DFT results

At the rev-vdW-DF2 level, Sn substituting for Al in YPd5Al2 [Fmmm] (1 in 8) (remark: doubtful: it includes the strain energy of another functional's geometry) shows a substitutional energy of 1.99 eV.
According to MACE-MPA-0 (machine-learned potential), the point defect Bi<sub>Cd</sub> in CdMgRb<sub>2</sub>F<sub>6</sub> [P4/mmm, no. 123] (1 in 4) has a substitutional energy of 0.36 eV.
At the r²SCAN level, the point defect Zn<sub>Ga</sub> in Al<sub>2</sub>Ga<sub>2</sub>AsSb<sub>3</sub> [P-4m2, no. 115] (1 in 8) shows a substitutional energy of 0.55 eV.
According to r²SCAN, the point defect B<sub>Al</sub> (site 2 of 4) in Al<sub>4</sub>GaInAs<sub>6</sub> [Pm, no. 6] (1 in 16) has a substitutional energy of 2.28 eV.